First-principles data

compound, space group, theory, remark, formation energy per atom [eV atom⁻¹]
rhombohedral Ag2SiTeO6, #146, DFT-LDA, doubtful: it includes the strain energy of another functional's geometry, -1.5
rhombohedral NiMoF6, #148, r2SCAN meta-GGA, -, -2.5
rhombohedral SrPbS2, #166, vdW-DF2, -, -1.6
ZrGe5N8, R-3m, r2SCAN meta-GGA, doubtful: two programs disagree under PBEsol, -0.2